Computed values

PtPdTeO6 (P-31c) by r2SCAN → occupation n_4d per Pd atom 8.4, centre of gravity of the occupied Pd 4d states with respect to the top of the valence band -2.01 eV, occupation n_5d per Pt atom 7.6, centre of gravity of the occupied Pt 5d states with respect to the top of the valence band -3.89 eV, occupation n_5s per Te atom 0.8, centre of gravity of the occupied Te 5s states with respect to the top of the valence band -10.27 eV
pyrochlore Ru2Lu2O7 by r2SCAN → mean atoms-in-molecules (AIM) basin volume for Lu 11.6 Å^3, mean atoms-in-molecules (AIM) basin volume for Ru 11.0 Å^3, mean atoms-in-molecules (AIM) basin volume for O 11.7 Å^3
FeLa2RaS5 (I4/mcm) by r2SCAN → E_above_hull 0.0 meV per atom, cohesive energy per atom 5.27 eV atom⁻¹, ρ 5.40 g cm⁻³, energy of formation including the spin-orbit interaction -2.069 eV atom⁻¹
Cu3Pt9B5 (P-62m) by r2SCAN (remark: metallic, and in good metals electrons carry most of the heat) → Pugh's ratio B/G 5.68, longitudinal sound velocity 4.39 km/s, vt 1.66 km/s, Debye-averaged speed of sound 1.88 km/s, Debye temperature TD 242 K, κph,min 0.80 W/mK
InHgBiS4 (Imma) by r²SCAN + spin-orbit coupling → electronic band gap at the r2SCAN+SOC level 0.56 eV
InCaNaBr6 (P-31c) by r²SCAN+rVV10 → electron DOS effective mass 0.65 m0, conduction band effective density of states Nc at 300 K 1.3e+19 cm^-3, energy separation to the next conduction band 0.22 eV, effective mass of holes 3.1 m0, mdh* 6.6 m0, Nv at 300 K 4.2e+20 cm^-3
NiFeAs6 (C2/m) by r2SCAN → first-neighbor distance r(Fe–As) 2.31 angstrom, first-neighbor distance r(Ni–As) 2.36 angstrom
BiNb3Ti4 (P4/mmm) by r2SCAN → B0 120 GPa
In5PdMg2 (Cmcm) by r2SCAN → CIELAB lightness L* 93, CIELAB a* 0.00, b* 0.00, colour coordinate C* (CIELAB) 0.00
PaCoLiO4 (Imma) by r²SCAN+U → E_f -2.7 eV atom⁻¹
NiCo2Pa (P4/mmm) by r2SCAN → magnetic moment at the Pa site -0.27 Bohr magnetons, magnetic moment at the Co site 0.54 Bohr magnetons, magnetic moment at the Ni site 0.13 Bohr magnetons
BiBrCl2 (Cm) by r²SCAN+rVV10 shifted to the HSE06 gap → index of refraction at 589 nm for light polarized 39° from the c-axis 2.17, index of refraction for b-polarized light (589 nm) 2.23, n (λ = 589 nm, E at 18° to a) 2.27
AuPd2Fe (R3m) by r2SCAN → magnetization M 0.9 μB/atom
Sn2FeSc2 (C2/m) by r2SCAN → first-neighbor distance r(Fe–Sn) 2.54 angstrom, first-neighbor distance r(Sc–Fe) 2.89 angstrom, first-neighbor distance r(Sc–Sn) 2.93 angstrom
double perovskite MoNiBa2O6 by r²SCAN+U → valence-band separation Ev1 − Ev2 within the VBM spin channel 0.00 eV
Pt3RhMg4 (I4/mmm) by r2SCAN → interband ε2 at 3 eV 8.7, interband ε2 at 5 eV 5.3